First-principles data

Q: What does transition-state theory on r2SCAN+rVV10 give for the reaction [C4H7O2]* + Ru(tmm)(CO)3 → [C4H7O2]Ru(tmm)(CO)2* + CO (Ru(tmm)(CO)3 = tricarbonyl(trimethylenemethane)ruthenium) at a full inhibitor layer of butanoic acid (bound by nPrCOOH → C4H7O2* + ½ H2; 5.6 per nm²) on bare (100) face of TiN (at a gas pressure of 10 Pa, in a 1.78 nm² simulation cell) (remark: not checked against measurements; from a constrained structure, not a true saddle; its electronic state is in doubt; with estimated vibrations)?
A: The log10 of the frequency factor for reaction of the adsorbed molecule in s⁻¹ at 250 °C is 11.3 and the log10 k_fwd (k_fwd in s⁻¹, adsorbed reactant) at 250 °C is -58.8.

Q: What does transition-state theory on r2SCAN+rVV10 give for the reaction [C6H5N]H* + Ru(EtCp)2 → [C6H5N]Ru(EtCp)* + EtCpH (Ru(EtCp)2 = bis(ethylcyclopentadienyl)ruthenium) at a full inhibitor layer of aniline (bound by aniline → C6H6N* + ½ H2; 3.3 per nm²) on bare Ru(101̄0) surface (at a gas pressure of 10 Pa, in a 0.92 nm² simulation cell) (remark: not checked against measurements; a spectator ligand has slipped on or left its metal; an unconfirmed saddle; crowded by its periodic images; r2SCAN+rVV10's magnetism here may be an artefact; with estimated vibrations)?
A: The log10 of the frequency factor for reaction of the adsorbed molecule in s⁻¹ at 250 °C is 13.6 and the log10 k_fwd (k_fwd in s⁻¹, adsorbed reactant) at 250 °C is -16.7.

Task: estimate the transition-state theory on r2SCAN+rVV10 result for the reaction AlMe2(OiPr) → AlC4H10O* + CH3* (AlMe2(OiPr) = isopropoxodimethylaluminium) at a full inhibitor layer of butanethiol (bound by BuSH → C4H9S* + ½ H2; 6.1 per nm²), less one molecule per cell, on bare W(110) surface (at a gas pressure of 10 Pa, in a 1.48 nm² simulation cell) (remark: not checked against measurements; from a constrained structure, not a true saddle; the inhibitors move aside, over an unknown barrier; the reference layer relaxed to a lower form; the top may be a constrained point on the way into the layer; with estimated vibrations).
Answer: log10 of the frequency factor for reaction of the adsorbed molecule in s⁻¹ at 250 °C 12.1 and log10 k_fwd (k_fwd in s⁻¹, adsorbed reactant) at 250 °C 1.2